DFT results

- rhombohedral AuMn$_2$NiSb$_2$ (R3m): PET-OMat-S (machine-learned potential) (remark: without LO-TO splitting) maximum zone-center phonon frequency (no LO-TO splitting) 223 cm⁻¹
- Nb3TiO8 (C222): DFT-PBE density of states within about 0.4 eV of the Fermi energy 0.368 states/eV per atom
- P-gold(I) bromide, -1.2% biaxial strain in the (001) plane: PBE+D3 orientationally averaged effective hole mass (harmonic average) 0.751 m0, strain energy per atom 0.938 meV atom⁻¹, half-trace of the in-plane stress tensor (compression negative) -0.473 GPa
- Na6Ni2O5 (P42/mnm): PBE+U formation enthalpy -1.31 eV atom⁻¹
- CaCdZn10 (P6/mmm): DFT (LDA) calculated band gap E$_g$ 0.00 eV
- trigonal Cd$_2$PbSSe$_2$ (P$\bar{3}$m1): DFT-r2SCAN calculated band gap E$_g$ 0.54 eV
- hexagonal Au$_2$Th (P6/mmm): DFT-PBEsol lowest q = 0 optical phonon frequency ν$_{opt}$ (minus sign if imaginary) 66.18 cm⁻¹
- monoclinic Fe$_5$Pt (C2/m), on the lattice of PtNi5: DFT-PBE total magnetic moment per atom 2.11 μB/atom
- trigonal MoN$_2$Zr (P$\bar{3}$m1), +1.5% biaxial strain in the (0001) plane: DFT-PBE atomic volume 11.4 Å³ per atom
- orthorhombic ordered W$_{0.5}$Mo$_{0.5}$GeSi (Amm2), +3% biaxial strain in the (001) plane: DFT-PBE (remark: doubtful) density of states within about 0.2 eV of the Fermi energy 0.144 states/eV per atom
- tetragonal Co$_3$Mn$_3$Ni$_2$ (P4mm): DFT-PBEsol (remark: doubtful) total magnetic moment per atom 0.51 μB/atom
- Ga3AlP4 (R3m), +2.4% biaxial strain in the (0001) plane, other dimensions held: DFT-PBE calculated band gap E$_g$ 1.26 eV